{"compound": "methylated amorphous SiO2 with 2.8 × 10¹⁴ Si-CH3/cm² and 1.4 × 10¹⁴ OH/cm² (SiOCH model)", "system": "TiBr4 adsorbed on a full inhibitor layer of (dimethylamino)trimethylsilane (bound by SiMe3(NMe2) + H* → SiC3H9* + C2H7N; 0.7 per nm²), supercell area of 1.45 nm²", "method": "r2SCAN+rVV10", "remark": "one patch of a glass that a learned potential made; the slab may have a lower form", "shortest distance from the molecule's Br to the surface's Si [Å]": 3.84, "height of the precursor's Ti above the undisturbed layer's top heavy atom [Å]": -0.5, "net Bader charge of the adsorbed molecule [e]": 0.03}